Calculated properties

| crystal | system | functional | remark | result |
|---|---|---|---|---|
| defective SrTiO₃ in the perovskite structure with 1 Sr vacancy and 1 Ti-site W per 4 f.u. | lowest-energy configuration found, zero stress, space group P1, pseudocubic axes with a ≤ b ≤ c | DFT (LDA) | not checked against measurements; the cell is polar, so this may be a frozen ferroelectric's response; omits the quantum motion that keeps real SrTiO3 non-polar; includes local shifts around the defects | polarization estimated from nominal ionic charges 14.7 μC/cm2 |
| β-Si₃N₄ | Pt-on-Si substitution, net magnetization 1 μB (q = +1), 0 μB (q = 0) | hybrid DFT (HSE06) | - | (+/0) thermodynamic transition level above the valence band edge 0.83 eV; (+/0) thermodynamic transition level below the conduction band edge 4.94 eV |